DFT results

We ran one-shot HSE06 on r2SCAN+rVV10 orbitals and geometries on a vacuum-separated HfO2 (-111) slab containing 6 cation layers and constructed from the monoclinic structure (space group P21/c) (unpassivated, 44 Å² cell containing 2 Sc_Hf and 1 oxygen vacancy, dopants in the second cation layer from the surface) (remark: not checked against measurements) and found that its solution energy (taking up bixbyite Sc2O3 and giving off monoclinic HfO2) is 0.666 eV per Sc.